B1 In1 Ir1 Ni2 (P2/m), B-site Ga, 1/6 substitution | DFT-PBEsol | density of states N(E) averaged over approximately EF ± 0.4 eV: 0.543 states/eV per atom
Cu1 Pd6 Pt1 (Fm-3m) | DFT-r2SCAN | density of states N(E) averaged over approximately EF ± 0.4 eV: 1.308 states/eV per atom